First-principles data

## Mg5PdCu4 in P4/mmm, tetragonal
PET-OMat-S (machine-learned potential) results
elastic stiffness c44: 57.35 GPa
Poisson's ratio from the Hill-averaged bulk and shear moduli: 0.302
isotropic aggregate V_P: 4.735 km s⁻¹
polycrystalline shear wave velocity: 2.521 km s⁻¹
Debye temperature from elastic constants: 335.1 K

## GeBi2Sb2Te7 in P-3m1, trigonal, point defect Br_Te (next to 3 Sb), 1 in 21
rev-vdW-DF2 results
remark: doubtful
substitution energy: -0.29 eV

## Pd4SiP in Fddd, Ge substituting for Si, 1 in 4
LAK results
remark: doubtful: it includes the strain energy of another functional's geometry
substitution energy: 0.40 eV

## Ru2As3P in Pm, monoclinic, point defect Pb_P, 1 in 4
HSE06 results
remark: doubtful: it includes the strain energy of another functional's geometry
substitution energy: 2.82 eV

## Ca2Pd2Si in Fdd2, Ta substituting for Ca, 1 in 12
r2SCAN+rVV10 results
near-Fermi-level density of states (DOS, window half-width ≈ 0.4 eV): 0.472 states/eV per atom

## MgZnCd4S2Se4 in Cm
r²SCAN results
reciprocal of the direction-averaged inverse hole effective mass: 0.391 m₀
enthalpy of mixing ΔH_mix from the Cm end members MgZn5S2Se4 and MgCd5S2Se4: 4.061 meV atom⁻¹

## Ni12ZnSb3 in P4/mmm, tetragonal
TM results
near-Fermi-level density of states (DOS, window half-width ≈ 0.4 eV): 0.771 states/eV per atom

## Nb2Cu3Si in P6_3/mmc, hexagonal, point defect Ta_Nb, 1 in 12
r²SCAN results
substitution energy: 0.11 eV

## W3VS6Se2 in Imm2, orthorhombic, point defect As_S (next to 3 W), 1 in 12
LDA results
remark: doubtful: it includes the strain energy of another functional's geometry
substitution energy: 2.53 eV

## WMoSTe3 in P21/m
LDA results
remark: doubtful
CBM effective mass: 0.61 m₀

## Ga2O3 (gallium(III) oxide) in P6_3/mmc, hexagonal, point defect F_i⁰, 40-atom cell
PBEsol results
total magnetization of the cell: 0.999 μ_B
highest spin magnetic moment among all atomic sites: 0.444 μ_B

## CsRbK2Pt2Te4 in C2, monoclinic
AM05 results
E_f: -0.79 eV per atom

## SiTe2 (silicon ditelluride) in P2_1/c, monoclinic
HSE03 results
calculated VBM–CBM gap: 1.41 eV

## La3AuZn2 in P4/mmm
PBEsol results
bulk elastic modulus: 59 GPa

## YScN2(10-10) surface in R-3m, rhombohedral, 6.7 Å film
LDA results
remark: doubtful
E_vac − E_F: 3.55 eV

## SrAuSbTe3(010) surface in P2_1/m, monoclinic, 4.4 Å film
HSE06 results
calculated VBM–CBM gap: 1.43 eV